First-principles data

BEEF-vdW predicts that La$_2$Y$_2$O in P4/mmm has a DOS within ~0.4 eV of E$_F$ of 1.080 states/eV per atom and a highest zone-center phonon frequency of the computed cell of 338.6 cm⁻¹. r2SCAN gives Ru2PdPtO8 in Immm a DOS within ~0.4 eV of E$_F$ of 0.578 states/eV per atom and a highest zone-center phonon frequency of the computed cell of 729.0 cm⁻¹. r2SCAN predicts that ordered Ta$_{0.5}$Nb$_{0.5}$Co$_2$B$_2$ in Cmmm has a DOS within ~0.4 eV of E$_F$ of 0.525 states/eV per atom, a highest zone-center phonon frequency of the computed cell of 648.8 cm⁻¹ and a NbCo$_2$B$_2$–TaCo$_2$B$_2$ mixing energy (I4/mmm endmembers as reference) of -0.390 meV/atom. r2SCAN predicts that NiPt5Co2 in I4/mmm has a DOS within ~0.4 eV of E$_F$ of 0.758 states/eV per atom, a degree of spin polarisation around E$_F$ of -39.72 %, a highest zone-center phonon frequency of the computed cell of 231.6 cm⁻¹, a largest on-site spin moment of 2.230 Bohr magnetons and a Ni$_3$Co–Pt$_3$Co mixing energy (Pm$\bar{3}$m endmembers as reference) of -21.87 meV/atom.